| Crystal | Space group | Case | Functional | Remark | Result |
|---|---|---|---|---|---|
| Si surface vacancy on FeB-structured TiSi(001) with mixed Si–Ti termination | - | bulk-terminated, minimum-surface-energy termination | r2SCAN | not checked against measurements; may include the magnetism of the slab's underside; uses lower magnetic states in which it wasn't relaxed; this ideal face wouldn't be stable in equilibrium | E_form^eff (T = 300 °C, vs. bulk crystal at exact stoichiometry) 1.48 eV |
| elementary step BHN(C(CH3)(NCH(CH3)2))(CH(CH3)2)* → BH* + iPr-AMD* over Co(0001) | - | iPr-amd: N,N'-diisopropylacetamidinate | r²SCAN+rVV10//rev-vdW-DF2 | not checked against measurements; its magnetic state may differ from rev-vdW-DF2's | energy change of the surface reaction, each species adsorbed on its own 0.78 eV |
| gas-phase reaction Li(guan) → Li + guan | - | guan: N,N'-diisopropyl-2-dimethylamidoguanidinato | a collision-limit estimate on ωB97M(2)//PBE0-D3(BJ) | not checked against measurements | log10(k∞,max/s⁻¹) at 200 °C -22.7; log10(k∞,max/s⁻¹) at 300 °C -15.8; log10(k∞,max/s⁻¹) at 400 °C -10.9 |
| antipolar orthorhombic (Pbca) ZrO2 | - | clamped to the polar phase's (001) plane at +1% biaxial strain, in its own lowest orientation | r²SCAN+rVV10 | not checked against measurements | shortest lattice parameter of the pseudocubic cell 4.994 Å; intermediate edge length of the pseudocubic cell 5.111 Å; longest pseudocubic lattice parameter 5.323 Å |
| SiH2(NEt2)2 adsorbed on bare CoSi2(111), ending in a Si-Co-Si trilayer | - | coverage 0.91 per nm², intact | r²SCAN+rVV10 | not checked against measurements; partly dissociated, with a bond stretched by over 18%; at best metastable, as a reacted form is lower in r2SCAN+rVV10 | adsorbate binding energy E_b (more negative = stronger binding) -2.27 eV |
| N on O's site in amorphous In-Ga-Zn oxide (In:Ga:Zn = 3:2:1) | - | at an O site originally bonded to Ga at 1.88 Å, Zn at 2.15 Å, In at 2.17 Å, Ga at 2.25 Å | HSE06 (relaxed in HSE06) | a learned potential made the glass; not checked against measurements, and a related check on crystals missed; one site in one model | transition level ε(+/0) measured down from the CBM 1.24 eV; transition level ε(0/−) measured down from the CBM 1.19 eV; transition level ε(+/−) measured from the VBM 1.31 eV; transition level ε(+/0) measured from the VBM 1.28 eV; transition level ε(0/−) measured from the VBM 1.33 eV |
| MgO | - | B_{Mg}-Ti_{Mg} pair, charge +2, C1 but nearly Cs symmetry, local vibrational mode: the 2nd highest of 4 | r2SCAN | its lab check passed, but had no case like this | isotopic shift Δν in the harmonic approximation (¹⁰B relative to ¹¹B at the B atom of the defect) 41.6 1/cm; ¹⁶O → ¹⁸O isotope shift of the harmonic frequency for an O atom 1.41 Å from the defect B atom -8.5 1/cm |
| In2O3 (Ia-3) with Ga on 1.56% of the In sites (4.8×10²⁰ cm⁻³) | - | periodic array of neutral dopants, site beside 6 O, at the undoped r2SCAN lattice, site symmetry -3, no spin-orbit coupling | TASK on r²SCAN geometries | the same calculation in HSE06 missed its lab check; another form is close in energy, and other methods may prefer it | calculated doped-minus-undoped band gap difference using the host-like band edges -0.014 eV |
| the reaction SiH4* → SiH3* + H* on Si-terminated TaSi2(10-12) | - | - | rev-vdW-DF2 | this method missed its lab check | intrinsic activation energy of the surface step, from the adsorbed reactant 0.05 eV; TS energy vs. gas-phase reactant -0.76 eV |
| a-SiO2 with a surface OH coverage of 4.1 per nm² | - | tetrakis(dimethylamido)hafnium adsorbed on a full inhibitor layer of trimethoxy(propyl)silane (bound by Si(nPr)(OMe)3 + H* → SiC5H13O2* + CH4O; 2.8 per nm²), less one molecule per cell,, cell footprint 1.45 nm², gas pressure set to 10 Pa | transition-state theory on optB88-vdW//r²SCAN+rVV10 | not checked against measurements; one patch of a glass that a learned potential made; the slab has a lower form; with estimated vibrations | log₁₀ of the equilibrium fractional surface coverage of the undissociated molecule at 250 °C, reactions excluded -4.1 |
| H-covered Si(001)-2×1 | - | reaction H* + H* → H2(g) (recombinative desorption) at facing atoms of two dimer rows (Si-H and Ge-H), 2.36 nm² cell | r²SCAN+rVV10 | not checked against measurements; the path was followed in a higher electronic state | ΔE(ads. products), pre-desorption reaction energy 2.02 eV; energy of desorption of the gaseous product 0.03 eV |
| C14 Laves phase CsNa2 | - | geometry optimized at the r²SCAN level | r²SCAN + spin-orbit coupling | - | ρλ along the a axis at constant λ 34.4 ×10⁻¹⁶ Ω m²; ρλ along the c axis at constant λ 42.9 ×10⁻¹⁶ Ω m²; ρλ product (constant mean free path, from the direction-averaged conductivity) 36.8 ×10⁻¹⁶ Ω m² |
| a-InGaZnO (In:Ga:Zn = 2:1:1) | - | O atom (neighbours Zn at 1.86 Å (which has 3 O), In at 2.19 Å (5 O), In at 2.28 Å (5 O), In at 2.47 Å (6 O); 3.86 Å from the defect) at an O vacancy (charge 0; the missing O was bonded to 3 In and 1 Ga; nearest metals In at 1.5 Å, In at 1.9 Å, Ga at 2.4 Å, In at 2.8 Å and Zn at 3.2 Å), 1 eV broadening applied, energy calibrant: measured ZnO peak | r²SCAN with a full core hole | such values missed their lab check; a learned potential made the glass; includes a lasting rearrangement of the glass | O K-edge absorption onset at a cross section of 0.25 Mb 531.50 eV; E_centroid (O K-edge XAS, 528–548 eV) 538.15 eV; X-ray absorption peak energy E_p (O K edge, 1st of 3 peaks) 533.3 eV; energy of the 2nd of 3 peaks in the O K-edge XANES 536.6 eV; position of the 3rd of 3 oxygen K-edge X-ray absorption peaks 544.0 eV |
| gas-phase reaction Hf(GeH3)(NMe2)3 → Hf(NMe2)3 + GeH3 | - | - | r²SCAN-D4//PBE0-D3(BJ) | not checked against measurements | reaction enthalpy for bond cleavage at 298 K 286.5 kJ mol⁻¹ |
| low-density non-crystalline InGaZnO4 (mass density 5.24 g/cm³) | - | In atom (bonded to 5 O at 2.05 to 2.20 Å), non-defective cell, melt-quench realization 4 | r2SCAN | such values missed their lab check, which had only other elements; a learned potential made the glass | ¹¹⁵In NMR quadrupolar coupling parameter C_Q -155 MHz; EFG tensor asymmetry 0.82 |
| monoclinic HfO2 | P21/c | Ti on Hf's site, charge 0 | r2SCAN | such values missed their lab check | initial-state O 1s core-level binding energy shift relative to the pristine crystal for an atom 3.7 Å from the defect center -0.06 eV; initial-state O 1s core-level binding energy shift relative to the pristine crystal for an atom 4.4 Å from the defect center 0.10 eV |
| (2×1)-reconstructed Ge(100) surface with one OH/H pair on every dimer and all OH on the same side of the row | - | etch step (*Ge)2(*GeH)Ge(OH) + HCl(g) → (*Ge)2(*GeH)GeCl + H2O(g) (HCl replacing OH), at the Ge that starts bonded to O at 1.80, Ge at 2.44, Ge at 2.45 and Ge at 2.52 Å, whose 1.80 Å bond breaks, 1.28 nm² cell | HSE06-D3(BJ)//r²SCAN+rVV10 with a CCSD(T) cluster correction | r2SCAN+rVV10 missed its lab check on barriers; a higher saddle may lie on the way; the saddle covers only a later part of the step | activation energy relative to the start of the reaction path 0.11 eV; TS energy relative to isolated reactants -0.35 eV; overall activation energy (maximum energy rise from any state to any later state, desorption included) 0.55 eV |
| reaction Mo(CH3C(CH2)(CH3)N)((CH3)3CN)(N(CH3)2)2* → Mo((CH3)3CN)(N(CH3)2)2* + CH3C(CH2)(CH3)N* on Mo(110) | - | - | rev-vdW-DF2 | this method missed its lab check; only an estimate, as no saddle converged | intrinsic activation energy of the surface step, from the adsorbed reactant 0.92 eV |
| gaseous SiH | - | name: silylidyne radical | ωB97X-D3(BJ) | - | ZPE 0.128 eV; ω_e 2061 1/cm |
| gas-phase dissociative ionization e⁻ + MnCp → Mn + Cp⁺ + 2 e⁻ | - | - | PBE0-D3(BJ)//ωB97X-D3(BJ) | not checked against measurements | thermochemical threshold at 0 K 10.84 eV |
| Ce-doped o-HfO2 (Pca2₁) at 12.5% of the cation sites, with the dopants layered in successive adjacent cation planes perpendicular to a | - | mechanically free Hf28Ce4O64 cell, single-domain switching, spacer layers turning polar and polar layers nonpolar | r²SCAN+rVV10 | not checked against measurements | reaction energy of polarization switching, E_final − E_initial, without dopant rearrangement -0.1 meV per formula unit; half of the polarisation reversal 2P_s along the c-axis 51.0 μC cm⁻² |
| formation of Mo(NH2)* and HBr* from Mo(NH2)Br* and H* on the (001) facet of β-Mo2N terminated by both molybdenum and nitrogen | - | - | harmonic transition-state theory on rev-vdW-DF2 | this method missed its lab check on barriers; the saddle is only one stage's, and another may be higher; DFT didn't follow the whole path | log10 of the reverse rate constant in s⁻¹ at 300 °C, per site at unit coverages 13.1 |
| Al(CH3)Cl2 adsorbed on Al-terminated θ-CuAl2(001) | - | - | detailed balance with unit sticking on RPBE//rev-vdW-DF2 | the same calculation in rev-vdW-DF2 missed its lab check on binding energies | log10 k_des(200 °C) in s⁻¹ 7.8; log10 k_des(300 °C) in s⁻¹ 9.4; log10 k_des(400 °C) in s⁻¹ 10.5 |
| ordered inverse spinel Zn2SnO4 | P4122, tetragonal | Sb_{Zn} center, 4c Wyckoff site, 4-fold coordinated by oxygen at 1.99 Å on average, optimal growth conditions for incorporation, antimony and zinc chemical potentials of 0 and -0.92 eV relative to the pure elements | r²SCAN with HSE06 band edges + a hydrogenic model with r²SCAN's band mass | not checked against measurements | formation energy (charge 0, Fermi level at VBM) 1.96 eV |
| reaction Al(iPr-amd)(C2H5)2* → Al(iPr-amd)(C2H5)* + C2H5* on Al/Co-terminated CoAl(110) | - | iPr-amd: N,N'-diisopropylacetamidinate | harmonic transition-state theory on optB88-vdW//rev-vdW-DF2 | the same calculation in rev-vdW-DF2 missed its lab check on barriers; the saddle has no imaginary mode on a rigid slab | log10 of the forward rate constant in s⁻¹ at 200 °C 7.7; log10 of the forward rate constant in s⁻¹ at 300 °C 8.4; log10 of the forward rate constant in s⁻¹ at 400 °C 8.8; log10 of the reverse rate constant in s⁻¹ at 300 °C, per site at unit coverages 0.9; log10 of the reactive uptake coefficient per gas-surface collision at T = 300 °C -0.4 |
| a-InGaZnO (In:Ga:Zn = 5:1:3) | - | O atom (bonded to 1 Ga and 2 Zn; 1.67 Å from the defect) at interstitial H (charge -1; as a hydroxyl; nearest metals Ga at 2.4 Å, Ga at 2.5 Å, In at 2.6 Å, Zn at 3.0 Å and In at 3.1 Å) | r2SCAN | not checked against measurements; a learned potential made the glass; it may ionize in a larger cell; metals trap two of the electrons, and in HSE06 such forms are almost never as stable as charge +1; includes a lasting rearrangement of the glass; without the cell's charged background, about 0.2 eV higher per unit of positive charge; with the core hole its sign may differ | initial-state chemical shift of the O 1s binding energy from its mean in the defect-free film -0.17 eV; initial-state O 1s core-level binding energy shift relative to the same atom in the defect-free structure 0.11 eV |
| neutral Nb atom interacting with a neutral I atom in vacuum | - | lowest potential curve found, separated-atom asymptote set to zero | scalar-relativistic Hartree-Fock | not checked against measurements | interaction energy ΔE_int at 0.8 Å 635.9 eV; interaction energy ΔE_int at 0.9 Å 407.2 eV; interaction energy ΔE_int at 1 Å 271.9 eV; interaction energy ΔE_int at 1.1 Å 185.5 eV; interaction energy ΔE_int at 1.2 Å 127.9 eV; interaction energy ΔE_int at 1.3 Å 88.55 eV |
| reaction Ru(cymene)(chd)* → Ru(cyclo[C(C(CH3)2)CHCHC(CH3)CHCH])(chd)* + H* on Ru(0001) precovered with 3.8 NH per nm² | - | 1.59 nm² cell, chd: 1,3-cyclohexadiene, cymene: p-cymene | harmonic transition-state theory on optB88-vdW//rev-vdW-DF2 | the same calculation in rev-vdW-DF2 missed its lab check on clean surfaces' barriers; the barrier may be too high, as the path starts above the reactants' lowest state; may be too fast, as any rise to the separated fragments isn't counted | log10 of the forward rate constant in s⁻¹ at 200 °C 5.7; log10 of the forward rate constant in s⁻¹ at 300 °C 7.0; log10 of the forward rate constant in s⁻¹ at 400 °C 7.9 |
| an isolated pair of neutral Ca and Ba atoms | - | lowest electronic state found | scalar-relativistic r²SCAN | the basis may hold a barely bound electron too tightly | E(HOMO) at a distance of 0.6 Å -0.60 eV |
| amorphous In-Ga-Zn oxide (In:Ga:Zn = 3:1:2) | - | In atom (bonded to 5 O at 2.04 to 2.25 Å), defect-free, quenched sample 4 | HSE06 on r²SCAN geometries | such values missed their lab check, which had only other elements; a learned potential made the glass | ¹¹⁵In NMR quadrupolar coupling parameter C_Q 209 MHz |
| gas-phase reaction CH2CHCHCCH2 → CH2CHCCCH2 + H | - | - | a collision-limit estimate on PBE0-D3(BJ) with Lindemann falloff | not checked against measurements | log10 of an upper bound on the rate constant in s⁻¹ at 300 °C, in 100 Pa of N2 -14.2 |
| pristine Ru(0001) against a methylated amorphous SiO2 model of SiOCH bearing 2.8 Si-CH3 and 1.4 OH groups per nm² | - | initial uptake of bis(cyclopentadienyl)ruthenium after the inhibitor trimethoxy(propyl)silane (100 Pa; a full layer wherever it stays), P_prec = 10 Pa | transition-state theory on r²SCAN+rVV10 (no better than guessing on published processes) | this method missed its lab check on sticking probabilities; first steps on ideal surfaces, not a film's selectivity; one patch of a glass that a learned potential made; the slab may have a lower form; this approach missed its lab check on selectivity; uptake on Ru(0001) may be too high; uptake on SiOCH may be too low | log10 of the Ru(0001)/SiOCH uptake rate ratio at 150 °C 18.1; log10 of the Ru(0001)/SiOCH uptake rate ratio at 250 °C 13.7; log10 of the Ru(0001)/SiOCH uptake rate ratio at 350 °C 10.8 |